DFT results

Crystal & Space group & System & Functional & DOS within ~0.4 eV of EF [states/eV per atom] & Near-EF spin polarization [%] & net μ_spin per cell [Bohr magnetons] & Highest spin moment of any atom [Bohr magnetons] \\
\hline
Ni7Cu2 & P-31m, trigonal & point defect V_Cu⁰, supercell of 27 atoms & r2SCAN & 1.071 & -70.42 & 14.41 & 0.791 \\